DFT results

Task: estimate the r2SCAN+rVV10 result for a shorted capacitor of polar (Pca21) Hf0.5Zr0.5O2 (111) between Ir(111) electrodes (6 cation planes thick, ordered alloy, fcc Ir strained to fit the film, abrupt single-domain model, polarization counted from cubic fluorite, at the interface that the polarization points toward) (remark: not checked against measurements).
Answer: areal density of contacts from the film's Hf to the electrode's Ir 13.3 per nm², shortest length of contacts from the film's Hf to the electrode's Ir 2.94 Å and mean length of contacts from the film's Hf to the electrode's Ir 3.28 Å